First-principles data

Within DFT-r2SCAN, Si at the Σ5 (310)/[001] symmetric tilt GB in body-centred cubic Mo (substituting for Mo 1.2 Å from the boundary plane, one solute atom per 0.78 nm²) (remark: this method missed its lab check) is found to have an E_seg vs. substitutional solute in bulk Mo (E_seg < 0: segregation favored) of -0.58 eV.